{"compound": "amorphous InGaZnO4 (a-InGaZnO4)", "system": "In atom (with a share of the trapped electrons; neighbours O at 2.14, 2.19, 2.25, 2.32 and 2.40 Å; nearest metal Zn at 2.73 Å; 2.82 Å from the defect) at interstitial H (charge -1; as a hydroxyl; nearest metals Zn at 2.4 Å, Zn at 2.6 Å, In at 2.8 Å, In at 2.8 Å and In at 2.9 Å)", "method": "LAK on r²SCAN geometries", "remark": "such values missed their lab check, which had only other elements; a learned potential made the glass; it may ionize in a larger cell; metals trap two of the electrons, and in HSE06 such forms are almost never as stable as charge +1", "QCC C_Q for In-115 [MHz]": 265, "asymmetry ηQ of the quadrupole coupling tensor": 0.88}